crystal  space group  theory  unsigned on-site spin magnetic moment (La, w/ SOC) [Bohr magnetons]  unsigned on-site spin magnetic moment (Ce, w/ SOC) [Bohr magnetons]  net spin magnetic moment including spin–orbit interaction [μB per formula unit]
LaCeI5  P21/m  r2SCAN+rVV10  0.18  1.31  1.99